DFT results

Within DFT-HSE06, MgZnCd2Te4 (Pm) is found to have an average electron effective mass of 0.13 mₑ.
Within DFT-r2SCAN, AgLiIn2Se4 (I-4) is found to have an average electron effective mass of 0.16 mₑ.
Within rVV10, ScFBrI (#160) (remark: doubtful) is found to have an average electron effective mass of 1.28 mₑ.
Within N12, NaYRuH6 (#216) is found to have an average electron effective mass of 0.65 mₑ.
Cd3MgS3Te (#156) was studied in HISS, where its average electron effective mass equals 0.19 mₑ.
Within DFT-HSE06, NaPbTlBr6 (#149) is found to have an average electron effective mass of 0.69 mₑ.
Na2CuPS4 (#82) was studied in SCAN+rVV10, where its average electron effective mass equals 2.01 mₑ.
Within DFT-r2SCAN, Pb2GaNbO6 (#87) (remark: doubtful) is found to have an average electron effective mass of 0.70 mₑ.
Ag2GeTe3 (#36) was studied in DFT-r2SCAN (remark: doubtful: the gap is so narrow that the bands may be inverted), where its average electron effective mass equals 0.06 mₑ.
Within TASK, SrAl2Se4 (#97) is found to have an average electron effective mass of 0.41 mₑ.
Within TASK, CsKLi2Se2 (#99) is found to have an average electron effective mass of 0.37 mₑ.
Within DFT-PBEsol, RbRhTe2 (#160) is found to have an average electron effective mass of 0.22 mₑ.
Ca2ZnAsSb (#36) was studied in DFT-r2SCAN (remark: doubtful), where its average electron effective mass equals 0.30 mₑ.
Within DFT-r2SCAN, CsYTe2 (#160) is found to have an average electron effective mass of 0.52 mₑ.
CoIr3Sb4TeSe3 (#146) was studied in DFT-PBEsol, where its average electron effective mass equals 0.36 mₑ.
Within DFT-r2SCAN, CsPbSb (#160) is found to have an average electron effective mass of 0.75 mₑ.